Calculated properties

1. CuAgSn₂Zn₂Mn₂Se₈ (C2): DFT-PBEsol ρ 5.360 g cm⁻³, mean nearest-neighbour distance 2.474 Å, lattice parameter along the a axis 8.225 Å, b-axis lattice constant 11.73 Å, cell parameter along the c axis 8.230 Å, cell angle beta (conventional cell) 90.08 degrees
2. FeIr5 (Cm), (010) surface, 6.8 Å film: HSE12s (remark: doubtful: it includes the strain energy of another functional's geometry) surface energy 2.93 J/m^2